- cristobalite-like GeSe2 in I-42d, no. 122, Si interstitial (Si_i): r2SCAN+rVV10 with HSE06 band edges (remark: a lower state may be missing) E_ZPL (electron capture, initial charge +1) 1.34 eV, Franck–Condon shift for electron capture at charge +1 0.40 eV, average phonon energy for electron capture in charge state +1 17 meV, Huang–Rhys factor S (lower bound, electron capture, q = +1) 24.0, classical energy barrier to non-radiative electron capture by the defect in charge state +1 0.55 eV, free-to-bound emission linewidth at 300 K (electron capture in charge state +1) 0.34 eV
- amorphous SiCN:H dielectric whose H atomic fraction is 39% (represented by Si36N22C28H54), reaction Si-H + HF → Si-F + H2 of one molecule with one Si-H bond, at one 1.47 Å bond picked as typical, with the attacked Si bonded to 1 H and 3 N, and the leaving H to 1 Si, in the product: r2SCAN+rVV10 (remark: the glass is a bond-switching model) attacked-Si Bader charge 3.14 e, net Bader charge on the reacting molecule's F -0.86 e
- 2H-stacked WSe2 (P63/mmc) in which vanadium substitutes for 2% of the tungsten atoms (impurity density 3.2×10²⁰ cm⁻³), bulk layered crystal, periodic array of neutral dopants, at the undoped r2SCAN+rVV10 lattice, no spin-orbit coupling: r2SCAN on r2SCAN+rVV10 geometries (remark: the same calculation in HSE06 missed its lab check; the sampled k-points may miss some valleys) Drude effective mass of the pure host with as many valence-band holes on a homogeneous negative background 0.858 m0, ħω_p (unscreened, undoped host with jellium background, equal hole density) 0.720 eV
- gas-phase dissociation Mo(NtBu)(NH2) → Mo(NtBu) + NH2: PBE0-D3(BJ)//ωB97X-D3(BJ) (remark: not checked against measurements; a ground state's spin is unsure) bond strength (BDE, 0 K) 4.19 eV
- Si(001) surface with a 2×1 surface unit cell and Cl termination, reaction AsH3(g) + Cl* → AsH2* + HCl(g) (exchange with a surface group; the two bonds swap partners) at a surface Ge atom next to Ge, 2.36 nm² cell: HSE06-D3(BJ)//r2SCAN+rVV10 (remark: not checked against measurements; includes a rearrangement after desorption) energy of desorption of the gaseous product -0.17 eV
- the reaction Rh(cod)(Cp)* → Rh(cyclo[CCHCHCHCH])(cod)* + H* on Rh(111) precovered with 5.1 H per nm², 1.57 nm² cell, cod: 1,5-cyclooctadiene: RPBE//rev-vdW-DF2 (remark: the barrier may be too high, as the path starts above the reactants' lowest state) ΔETS relative to the clean surface (gas-phase reference for both) 0.07 eV
- gaseous Si(SiH3)3, name: tris(silyl)silicon: PBE0-D3(BJ)//ωB97X-D3(BJ) (remark: not checked against measurements) vertical IE 7.85 eV, vertical electron affinity EA_v 1.62 eV, adiabatic electron affinity (EA_a) 2.39 eV, anion vertical detachment energy 3.21 eV
- Sr7Au3 in P63mc, r2SCAN structure: PBEsol + Boltzmann transport with a constant mean free path (remark: the same calculation in r2SCAN missed its lab check) ordinary RH at 295 K (H ∥ a, low-field limit, negative if electron-like) 2.52 ×10⁻¹⁰ m³/C, initial slope dρ_H/dB of the ordinary Hall resistivity at 295 K for B ∥ c (negative if electron-like) 13.2 ×10⁻¹⁰ m³/C, orientationally averaged weak-field ordinary Hall coefficient at 295 K 6.08 ×10⁻¹⁰ m³/C
- alpha-Al2O3 in R-3c, interstitial Co, net spin 1 μB at charge 0 and 0 μB at charge -1: HSE06 (remark: one charge is never the lowest (negative U)) acceptor ionization energy (-/0) 7.20 eV, (-/0) acceptor level below the conduction band 0.91 eV
- In-Zn-O in the amorphous phase (In:Zn at. ratio 2:1), O atom (bonded to 3 In; to 4 In without the defect; 3.97 Å from the defect) at interstitial H (charge -1; as H on metal; nearest metals In at 1.9 Å, In at 1.9 Å, In at 3.0 Å, In at 3.1 Å and In at 3.4 Å): r2SCAN (remark: not checked against measurements; a learned potential made the glass; the structure isn't a minimum in HSE06; usually not the lowest form at this charge; without the cell's charged background, about 0.2 eV higher per unit of positive charge; with the core hole its sign may differ) O 1s binding energy shift in the initial-state approximation, relative to the O mean in the pristine film -0.79 eV, initial-state O 1s core-level shift (CLS) from the same atom's binding energy in the pristine structure -0.12 eV
- amorphous SiO2 with 4.1 OH/nm², reaction O-H* + SiH(NMe2)3 → O-Si(NMe2)3* + H2 (SiH(NMe2)3 = tris(dimethylamino)silane), 1.45 nm² cell: r2SCAN+rVV10 (remark: one patch of a glass that a learned potential made; the slab has a lower form) Bader charge on the reacting Si atom in the transition state 3.06 e
- aqueous ligand exchange [Fe(H2O)6]³⁺ + C2O4²⁻ → [Fe(C2O4)(H2O)4]⁺ + 2 H2O, ligand, in any protonation state: oxalate: ωB97M-V/SMD//B3LYP-D4 with 12 explicit outer waters (remark: this method missed its lab check; the method's mean absolute error on like measurements is 1.8 log units) base-10 logarithm of the binding constant K at 25 °C 10.0, standard free energy of reaction (ΔG°_r, 25 °C) -57.2 kJ/mol
- 4H-SiC, Fe interstitial (Fe_i), 4H polytype, charge 0, spin 1, about C3v symmetry, nucleus: Si with 4 C at 1.81 to 1.89 Å, 3.86 Å from the atom with the most spin, mean of 3 alike: r2SCAN on HSE06 geometries net spin within the atom's Voronoi cell 0.004 electrons
- In-Zn-O in the amorphous phase (In:Zn at. ratio 1:1), In atom (neighbours O at 2.12, 2.12, 2.12, 2.18, 2.28 and 2.62 Å; nearest metal Zn at 3.24 Å), defect-free, quenched sample 3: r2SCAN ΔSCF (remark: not checked against measurements; a learned potential made the glass) indium 3d core-level binding energy minus its mean value in the film without defects 0.41 eV
- Si(100)-(2×1) surface with all dimers doubly occupied by F (one per dimer atom), recoil ejection of SiF from the surface, kick 25° from the outward normal at a random open azimuth to the group SiF as a whole, which has 3 Si-Si bonds to the surface and whose Si lies 1.51 Å below the highest atom, 1.18 nm² cell at 0 K: r2SCAN+rVV10 on r2SCAN geometries (remark: the same calculation in r2SCAN missed its lab check on differences between elements' cohesive energies) frozen-geometry removal energy E_rem of neutral SiF 6.41 eV
- O1 Zn1, vacancy–Na complex (Va_O–Na_Zn), charge -1, atom: Na with 3 O at 2.16 to 2.18 Å, part of the defect: PBEsol ΔSCF on r2SCAN geometries (remark: such values missed their lab check, which had only other elements) Na 1s binding energy minus that of sodium substituting for zinc in charge state -1 0.44 eV
- a-InGaZnO4 (cooling rate 270 K/ps), O atom (bonded to 1 In and 2 Ga; to 1 In, 2 Ga and 1 Zn without the defect; 2.73 Å from the defect) at an O vacancy holding one H (charge -1; as H on metal; the missing O was bonded to 2 In and 2 Zn; nearest metals Zn at 1.8 Å, In at 2.1 Å, Zn at 2.1 Å, In at 2.4 Å and Ga at 3.3 Å): HSE06 on r2SCAN geometries (remark: such values missed their lab check; a learned potential made the glass; it may ionize in a larger cell; metals trap two of the electrons, and in HSE06 such forms are almost never as stable as charge +1) C_Q(¹⁷O) 3.92 MHz
- gas-phase reaction Rh(iPr-amd)3 → Rh(iPr-amd)2 + iPr-amd, iPr-amd: N,N'-diisopropylacetamidinato: ωB97M(2)//PBE0-D3(BJ) (remark: not checked against measurements) bond dissociation enthalpy (BDE) at 298 K 292.9 kJ/mol
- CH3NCH2/Mo(110): detailed balance with unit sticking on RPBE//rev-vdW-DF2 (remark: the same calculation in rev-vdW-DF2 missed its lab check on binding energies) log10 k_des (s⁻¹) at 200 °C 1.0, log10 k_des (s⁻¹) at 300 °C 3.9, log10 k_des (s⁻¹) at 400 °C 5.9
- perovskite cell of 4 SrTiO3 units with co-substitution of 1 Sr by La and 1 Ti by Al, lowest arrangement found, (111) film at 0% biaxial strain, space group P1, pseudocubic axes a ≤ b ≤ c: PBEsol on r2SCAN+rVV10 geometries (remark: not checked against measurements; for one orientation of the dopants) mean Ti Born charge Z* parallel to a 6.35 e, mean Ti BEC along b 6.61 e, mean Born effective charge Z*cc of Ti 6.46 e, mean Al Born charge Z* parallel to a 3.92 e, mean Al BEC along b 3.85 e, mean Born effective charge Z*cc of Al 3.98 e
- Rh2Si in Pnma: r2SCAN + SOC + Boltzmann transport (remark: the same calculation in r2SCAN missed its lab check; the mean free path is too short for Boltzmann transport to be reliable) electron mean free path in the a direction at 295 K, as the ρλ product over the electron-phonon resistivity 2.45 nm, phonon-limited electron mean free path at 295 K along the b axis, calculated as ρλ divided by the phonon-limited resistivity 2.33 nm, c-axis electron mean free path at 295 K, ρλ/ρph 2.44 nm, current-weighted average electronic mean free path in the a direction at 295 K 2.93 nm, b-axis electron mean free path at 295 K (current-weighted average) 2.88 nm, λe along c (current-weighted, T = 295 K) 2.85 nm
- aqueous conversion of [Sn(C3H2O4)(OH)2(H2O)2] (octahedral, singlet, ligand bound by 2 carboxyl O) to [Sn(C3H3O4)(OH)3(H2O)2] (octahedral, singlet, ligand bound by 1 carboxyl O, protonated at carboxyl O), balanced by liquid water; ligand, in any protonation state: malonate: ωB97M-V/SMD//B3LYP-D4 with no outer waters (remark: not checked against measurements) standard Gibbs energy change at 25 °C 13.6 kJ/mol
- Al1 Os1 in Pm-3m, no. 221, hydrogen trapped by the aluminum vacancy, H next to 1 Os and 3 Al, one Os atom moved from its own site to a site of Al, including the vacancy's formation, H taken from H2 gas, removed Al referred to the pure element: PBEsol on rescaled r2SCAN geometries (remark: not checked against measurements) energy of solution ΔE_sol (ZPE not included) 2.65 eV, ΔE_sol (with r2SCAN ZPE correction) 2.72 eV
- layer of adsorbed NH on Si/Ti-terminated C54-phase TiSi2(131) (lattice parameters a < b < c), 1.11 nm² cell: r2SCAN+rVV10//rev-vdW-DF2 (remark: not checked against measurements) mean reaction energy per adsorbate for forming the adlayer from NH3(g) and H2(g), at 0.9 nm⁻² -1.32 eV, mean reaction energy per adsorbate for forming the adlayer from NH3(g) and H2(g), at 3.6 nm⁻² -1.20 eV, mean reaction energy per adsorbate for forming the adlayer from NH3(g) and H2(g), at 5.4 nm⁻² -1.11 eV, mean reaction energy per adsorbate for forming the adlayer from NH3(g) and H2(g), at 7.2 nm⁻² -0.95 eV, mean reaction energy per adsorbate for forming the adlayer from NH3(g) and H2(g), at 9.0 nm⁻² -0.79 eV
- β-phase Si3N4(0001) with mixed surface termination, 6.0 NH2 plus 6.0 NH per nm², etch step (*N)2(*NH)SiF + COF2(g) → (*N)2SiF2 + *NH(COF) (COF2 breaking the Si-N back bond (to *NH)), 1.50 nm² cell: r2SCAN+rVV10 new Si–F bond length in the product 1.64 Å, new N–C bond length in the product 1.34 Å
- reaction Mo(OH)* + H* → Mo* + H2O* on Si-terminated hexagonal MoSi2(10-11): harmonic transition-state theory on optB88-vdW//rev-vdW-DF2 (remark: the same calculation in rev-vdW-DF2 missed its lab check on barriers; the saddle is only one stage's, and another may be higher; DFT didn't follow the whole path) log10 of the forward rate constant in site⁻¹ s⁻¹ at 200 °C and unit coverages -7.6, log10 of the forward rate constant in site⁻¹ s⁻¹ at 300 °C and unit coverages -4.1, log10 of the forward rate constant in site⁻¹ s⁻¹ at 400 °C and unit coverages -1.7, log10(k_rev/s⁻¹) at 300 °C, per site at unit coverages 10.3
- dissociation of SnCl2I⁻ into SnClI⁻ and Cl in the gas phase: ωB97M-V//ωB97X-D3(BJ) (remark: not checked against measurements) fragmentation energy at 0 K 4.24 eV
- H2 on N(CH3)2-covered, Al-terminated θ-CuAl2(001) (N(CH3)2 coverage 4.8 nm⁻²), 1.46 nm² cell: rev-vdW-DF2 (remark: the surface itself rearranges; the search may have missed a lower arrangement of the layer) intramolecular H–H bond length of the adsorbed species 0.75 Å
- a-HfO2/a-InGaZn4O7 stack, Ga atom (bonded to 3 O at 1.84 to 1.94 Å and 1 N at 1.86 Å; bonded to the added N; 0.2 Å into the amorphous HfO2 from the interface) at an O vacancy with 2 N in place of 2 O beside it (charge +2; 0.8 Å into the amorphous InGaZn4O7 from the interface) in a stack: HSE06 (remark: one small model of the interface; includes a wider rearrangement of the stack; atoms move off their sites) gallium partial atomic charge (IAO scheme, ground state) 0.89 e
- hexagonal La2O3 in P-3m1, Si on La's site next to a vacancy of La, in its lowest form at each charge: r2SCAN (remark: not checked against measurements) ΔV_rel (q = -2, EF = EV) -4.9 Å³, relaxation volume in charge state -2 with the Fermi level at the conduction band minimum -5.5 Å³, strain derivative of the defect formation energy, dE_f/dε, for biaxial tension in the (001) plane, q = -2, EF at the VBM 167 meV/%, rate of change of the formation energy with uniaxial-stress tensile strain along [100], q = -2, Fermi energy at the valence band edge, lowest value over orientations 12 meV/%, upper limit over orientations of the formation energy vs. tensile strain slope, uniaxial stress along [100], charge -2, Fermi energy at the valence band edge 42 meV/%
- the aqueous cleavage of the Si-O bond of Si(OH)3-OSiH3 (a cluster model of SiO2) by HF, 4 further explicit waters, etchant at 1 mol/L, associative path: ωB97M-V/SMD//B3LYP-D4 (remark: this method missed its lab check; in ωB97M-V/SMD it lies below a neighboring minimum, so is no barrier from that side) Gibbs free energy of the second transition state (H transfer) relative to the separated reactants at 25 °C 39.7 kJ/mol, Gibbs free energy of TS3 (Si-O bond cleavage) relative to the separated reactants at 25 °C 38.3 kJ/mol
- vapor-phase conversion of PtCl2(CO)2 into PtH(OH)Cl2(CO)2 via H2O oxidative addition: PW6B95-D3(BJ)//ωB97X-D3(BJ) (remark: the same calculation in ωB97M-V missed its lab check on activation energies) Δ‡H at 298 K (singlet PES, referenced to separated reactants) 271.2 kJ/mol